Formula, Space group, System, Method, Remark, "m_loc(Rh), q = 0, PAW-sphere projection [Bohr magnetons]", "m_loc(Rh), q = -1, PAW-sphere projection [Bohr magnetons]"
tetragonal MgZnSe2, #115, "Rh-for-Mg substitution, an ordered alloy", r2SCAN+rVV10, the spin is unsure, 1.90, 1.45